Within LAK, WCu5 (space group P6322) (at 12 GPa) is found to have a density of states within about 0.4 eV of the Fermi energy of 0.548 states/eV per atom.